Simulation summary

DFT (r2SCAN) predicts that the (11-20) surface of YScCSe (R3m) (5.4 Å film) has an electron affinity (EA) of 2.77 eV.